DFT results

Within harmonic transition-state theory on optB88-vdW//rev-vdW-DF2, the reaction CH3N* → CH3* + N* on Al-terminated Ni2Al3(10-11) (remark: the same calculation in rev-vdW-DF2 missed its lab check on barriers) is found to have a log₁₀ of the forward rate constant kf (s⁻¹) at 200 °C of -0.6, a log₁₀ of the forward rate constant kf (s⁻¹) at 300 °C of 2.1, a log₁₀ of the forward rate constant kf (s⁻¹) at 400 °C of 3.9 and a log10(k_rev/s⁻¹) at 300 °C, per site at unit coverages of -10.2.
A Se_N center in wurtzite aluminium nitride (net spin 0 μB at charge +1 and 1 μB at charge 0) was studied in HISS (remark: from an extrapolated curve; such barriers missed their lab check, and real ones can be far lower), where its classical electron-capture energy barrier from the crossing of the configuration-coordinate curves, initial charge +1 equals 0.05 eV and its Marcus-theory energy barrier to electron capture, initial charge +1 equals 0.06 eV.
A Cl atom (in AlCl2; bonded to Al, and to Zn of the surface) of reacted AlCl3 (split into AlCl2 (on O and Zn) and Cl (on Zn)) on hydroxylated wurtzite ZnO(0001), with 5.6 bridging OH per nm² (coverage 0.92 per nm²) was studied in r2SCAN ΔSCF on r2SCAN+rVV10 geometries (remark: not checked against measurements; the slab has an unscreened polarization field; other products may be lower), where its Cl 2p3/2 binding energy shift relative to Cl bonded to Al in gas-phase AlCl3 equals -3.63 eV, its initial-state contribution to the Cl 2p3/2 core-level shift relative to Cl bonded to Al in gas-phase AlCl3 equals -2.07 eV and its screening contribution to the Cl 2p3/2 binding energy shift with respect to Cl bound to Al in gaseous AlCl3 equals -1.56 eV.
The etch reaction LiF(s) + Hacnac(g) → Li(acnac)(g) + HF(g) (acnac = 4-iminopent-2-en-2-olate) of bulk LiF (Fm-3m) was studied in HSE06-D3(BJ)//r2SCAN+rVV10 (remark: only r2SCAN+rVV10 has a lab check's verdict), where its net reaction energy per atom removed equals 2.77 eV.
A P_O center in cubic diindium trioxide (charge +2, spin 1/2, about C1 symmetry, nucleus: In with 6 O at 2.10 to 2.26 Å, 3.26 Å from the atom with the most spin) was studied in r2SCAN on HSE06 geometries (remark: this charge is never the stable one), where its indium-115 quadrupole coupling constant eQV_zz/h equals 167 MHz and its site spin magnetisation (Voronoi-cell integration) equals 0.004 electrons.
An ordered monolayer of the thiol C11H22S (R-SH → RS* + ½ H2, R = undec-10-enyl) on clean Rh(111) (4.6 molecules per nm², 2 per cell) was studied in optB88-vdW on rev-vdW-DF2 geometries (remark: not checked against measurements), where its grafting energy per molecule from the vapour onto the ungrafted surface (favourable when negative) equals -3.07 eV.
A Sc_La center in hexagonal lanthanum sesquioxide (No. 164) (charge -1, spin 1/2, about Cs symmetry, nucleus: Sc with 4 O at 2.00 to 2.02 Å, part of the defect, 3.52 Å from the atom with the most spin) was studied in r2SCAN on HSE06 geometries (remark: the cell is far too small for this state), where its site spin magnetisation (Voronoi-cell integration) equals 0.013 electrons.
a Ga vacancy near the interface of SiO2 on GaN(1-100) (3.4 Å into the GaN from interface 2, at a site bonded to 4 N) was studied in HSE06 hybrid DFT (remark: one site in one model; the defect moves or rebonds away from this site; this method missed its lab check; includes rebonding), where its vertical charge transition level above the GaN VBM (charge +3 → +2) equals 2.28 eV, its ionic relaxation energy in charge state +2 after a vertical transition from charge state +3 equals 1.39 eV, its vertical charge transition level above the GaN VBM (charge +2 → +3) equals 0.05 eV, its ionic relaxation energy in charge state +3 after a vertical transition from charge state +2 equals 0.84 eV and its mass-weighted displacement ΔQ between charge states +3 and +2 equals 15.1 amu^½ Å.
Within HSE06 ΔSCF on r2SCAN+rVV10 geometries, a Cl atom (bonded to B; Cl-B 1.80 Å) of intact adsorbed BCl3 on clean GaAs(110) slab (coverage 0.74 per nm²) (remark: not checked against measurements) is found to have a Cl 2p3/2 binding energy shift relative to Cl bonded to B in gas-phase BCl3 of -2.80 eV.
The etch step (*N)2Si(OH)2 + H2O(g) → (*N)Si(OH)3 + *NH (H2O breaking the Si-N back bond; once the site has reacted with 1 H2O; the site also has a dative bond to *NH2) on (0001)-oriented β-Si3N4 covered by OH and NH species at respective areal densities of 6.0 and 6.0 per nm² (1.50 nm² cell) was studied in r2SCAN+rVV10 (remark: one edge is a state of the slab's back; the surface is metastable, as it has a lower form), where its E_HOMO − E_vac of the slab before reaction equals -6.43 eV and its lowest unoccupied level of the slab relative to the vacuum level before reaction equals -1.81 eV.
The H_i–La_Hf complex in hafnon (hafnium(IV) silicate) (charge +1, spin 1/2, about C1 symmetry, nucleus: O with 1 Si at 1.65 Å and 1 Hf at 2.08 Å, with the most spin) was studied in PBEsol on HSE06 geometries (remark: the defect's images may have set the spin's place), where its isotropic part of the ¹⁷O hyperfine tensor equals -34.7 MHz, its ¹⁷O dipolar hyperfine coupling T (A∥ = a_iso + 2T) equals -68.7 MHz, its e²qQ/h for ¹⁷O equals -6.21 MHz and its site spin magnetisation (Voronoi-cell integration) equals 0.429 electrons.
Within transition-state theory on r2SCAN+rVV10, a single palladium adatom at the B-type step edge, with its triangular microfacet, on silver (111) (remark: this method missed its lab check on barriers; the prefactor is assumed, and may be tenfold off; only a scale, as the barrier is under 3 kT) is found to have a Γex per path for step descent at 25 °C of 4e+11 s⁻¹, a Γex per path for step descent at 100 °C of 5.5e+11 s⁻¹, a Γex per path for step descent at 250 °C of 7.8e+11 s⁻¹ and a Γex per path for step descent at 400 °C of 9.5e+11 s⁻¹.